| formula | symmetry | case | theory | surface formation energy [J/m2] |
|---|---|---|---|---|
| V3N | C2221 | (041) surface | r²SCAN | 3.1 |
| (011)-oriented monoclinic Na4Tl4Al6Si6O24BrF surface | P2, No. 3 | - | r²SCAN | 1.0 |